| Compound | Symmetry | Case | Functional | Substitutional energy [eV] |
|---|---|---|---|---|
| Sc2AlN | P63/mmc | Zn substituting for Al, 1 in 8 | HSE06 | 0.6 |
| SrAu2ZnSn | I-4m2 | Al substituting for Zn, 1 in 5 | r2SCAN | -0.3 |